First-principles data

formula & case & functional & remark & energy of the heaped or upright form less the flat-lying form [eV] \\
\hline
a 4-atom Mn cluster on α-cristobalite SiO2(101) with 4.9 F per nm² & unreacted with the surface & HSE06+D3(BJ)//r²SCAN+rVV10 & the same calculation in r2SCAN+rVV10 missed its lab check; rests on an intact structure that is metastable against reacting with the surface; the flat form isn't level & 0.03 \\
Ti_6 on clean rutile TiO$_{2}$(110) & unreacted with the surface & HSE06+D3(BJ)//r²SCAN+rVV10 & the same calculation in r2SCAN+rVV10 missed its lab check; a larger cell may hold a lower, longer shape; rests on an intact structure that is metastable against reacting with the surface; the program warned about an electronic state; depends on the slab's thickness; the flat form isn't level & -0.07 \\
a 2-atom Nb cluster on Si(111), with one CH3 on each top Si atom & unreacted with the surface & HSE06+D3(BJ)//r²SCAN+rVV10 & the same calculation in r2SCAN+rVV10 missed its lab check; rests on an intact structure that is metastable against reacting with the surface & 0.18 \\
adsorbed aluminum cluster of 5 atoms on clean RuAl(110) & unreacted with the surface & PBEsol & the same calculation in r2SCAN+rVV10 missed its lab check; a larger cell may hold a lower, longer shape & 1.20 \\
Sb_4/θ-TaN(0001) with 1 ML NH occupying the next N sites & unreacted with the surface & r²SCAN+rVV10 & this method missed its lab check; the program warned about an electronic state; the slab's magnetism may be an artefact; an idealized termination & -1.42 \\
3-atom Re cluster on β-Si$_{3}$N$_{4}$(10$\bar{1}$0) with 4.5 NH$_{2}$ and 4.5 NH per nm² & unreacted with the surface & PBEsol & the same calculation in r2SCAN+rVV10 missed its lab check; may include a change of the surface itself; rests on an intact structure that is metastable against reacting with the surface; the program warned about an electronic state; the flat form isn't level & -0.23 \\
Fe 3-atom cluster supported on TiN(111) with a complete O layer occupying the next layer of N sites & unreacted with the surface & RPBE & the same calculation in r2SCAN+rVV10 missed its lab check; rests on an intact structure that is metastable against reacting with the surface; an idealized termination & 0.04 \\
Sb_2 cluster supported on a MoTe$_{2}$ monolayer & unreacted with the surface & HSE06+D3(BJ)//r²SCAN+rVV10 & the same calculation in r2SCAN+rVV10 missed its lab check & 0.18 \\